Simulation summary

Compound  Symmetry  Case  experimental value  Method  Remark  Result
ordered In₀.₅Al₀.₅As₀.₅Sb₀.₂₅P₀.₂₅  Pm  -  -  DFT (PBE)  -  formation energy from the elements -0.29 eV/atom
Ga2AlAs3  P3m1  neutral Ga-on-As antisite (next to 1 Al and 3 Ga), under +3% of biaxial strain in the (0001) plane ({111} on the underlying cubic axes), 24-atom cell  -  DFT-LDA  doubtful: the moment doesn't fit the electron count, so bands are partly filled on this k-mesh  total magnetic moment per cell 0.581 μ_B; largest on-site spin moment 0.136 μ_B
MnZn  Pm-3m  neutral Mn on the Zn site, 32-atom cell  -  DFT (PBEsol)  -  density of states within about 0.4 eV of the Fermi energy 0.680 states/eV per atom; spin polarization near the Fermi level -15.78 %; total magnetic moment per cell 45.89 μ_B; largest on-site spin moment 2.828 μ_B
Li₂PtF₆  P4₂/mnm  (001) facet, 4.6 Å film  -  rSCAN  -  E_vac − E_VBM 7.32 eV
Rh  Fm-3m  (311) facet, 8.0 Å film  Rh (fcc, Fm-3m): work function = 4.8 eV (photoelectric)  DFT (PBE)  -  work function 4.60 eV
ordered Ta₀.₅Nb₀.₅AsO₅  Pm  -  -  HSE06 hybrid DFT  -  calculated maximum bandgap in the neighbourhood of the Fermi energy 2.917 eV; calculated HOMO-LUMO energy gap ΔEHL 2.917 eV
rock-salt InN  Fm-3m  -  InN (phase not stated): band gap = 0.7 eV (typical value)  DFT (PBE)  doubtful: so small a gap may close between the k-points  calculated band gap 0.04 eV
alpha-B  R-3m  neutral interstitial He, 48-atom cell  undoped B (phase not stated): band gap = 1.55 eV (298 K)  DFT (PBEsol)  -  calculated maximum bandgap in the neighbourhood of the Fermi energy 1.292 eV; calculated HOMO-LUMO energy gap ΔEHL 1.292 eV
In₃AsSb₂  Imm2  -  -  MACE-MPA-0 (machine-learned potential)  -  formation energy from the elements -0.15 eV/atom
SrPbHfTiO6  Pmmm  -  -  MACE-MPA-0 (machine-learned potential)  -  mean atomic volume 13.3 Å3/atom
PtPd2Ni3Si3  Amm2  -  -  r2SCAN meta-GGA  -  density of states within about 0.2 eV of the Fermi energy 0.239 states/eV per atom
YFe₂Si₂  I4/mmm  (100) facet, 7.8 Å film  -  DFT (PBE)  doubtful  work function 4.41 eV
Mo3CrN4  P-6m2  -  -  r2SCAN meta-GGA  doubtful  density of states within about 0.2 eV of the Fermi energy 0.498 states/eV per atom
CoAgCu  I4mm  -  -  MACE-MPA-0 (machine-learned potential)  -  second-order elastic constant C44 72.44 GPa; ν_VRH 0.325; longitudinal acoustic velocity (polycrystalline average) 4.442 km s⁻¹; transverse acoustic velocity vT in polycrystalline form 2.264 km s⁻¹; elastic-constant Debye temperature TD 315.6 K
CaPbB4C4  I422  -  -  DFT (PBE)  -  orientationally averaged effective hole mass (harmonic average) 0.434 m0; VRH shear modulus G 72.57 GPa; polycrystalline Young's modulus (Hill) 183.2 GPa; highest Gamma-point phonon wavenumber of the calculated cell 1275 1/cm; ν_VRH 0.262; longitudinal acoustic velocity (polycrystalline average) 6.849 km s⁻¹
NaAlI₄  Pnma  neutral missing Na atom, 24-atom cell  -  BLYP+D3(BJ)  doubtful: the moment doesn't fit the electron count, so bands are partly filled on this k-mesh  total magnetic moment per cell 0.743 μ_B; largest on-site spin moment 0.168 μ_B
HfSnS₄  Imma  -  -  r2SCAN meta-GGA  -  calculated band gap 0.75 eV
ordered W₀.₅Mo₀.₅N  P3m1  (11-20) facet, 4.4 Å film  -  r2SCAN+rVV10  -  work function 3.65 eV
Al₂O₃  R-3  neutral missing Al atom (site 1 of 3), 70-atom cell  undoped Al2O3 (α, R-3c): band gap = 8.8 eV (direct)  HSEsol  -  calculated maximum bandgap in the neighbourhood of the Fermi energy 6.290 eV; calculated HOMO-LUMO energy gap ΔEHL 0.467 eV; total magnetic moment per cell 3 μ_B; largest on-site spin moment 0.349 μ_B
ordered W₀.₂₅Mo₀.₇₅SeTe  Pm  neutral missing Te atom (site 3 of 4), 24-atom cell  -  rev-vdW-DF2  -  average outward displacement of the defect's nearest neighbors -0.090 angstrom; greatest distance moved by any host atom 0.137 angstrom
Ca2SiCO6  R32  Na substituting for Ca, 25% Na  -  DFT-LDA  -  total magnetic moment per cell 1 μ_B; largest on-site spin moment 0.127 μ_B
HfSi₃O₈  C2/m  -  -  DFT (PBEsol)  -  lattice parameter along the a axis 8.568 angstrom; length of lattice vector b 5.732 angstrom; unit-cell parameter c 4.353 angstrom; conventional unit cell angle β 92.28 deg
wurtzite-derived ZnSiN₂  -  (100) facet, 7.9 Å film  -  HSE06@PBE  -  calculated minimum direct band gap 3.447 eV
Al3As2Sb  P3m1  Ge substituting for Sb, 1 in 4  -  DFT (PBEsol)  -  energy of substitution 0.46 eV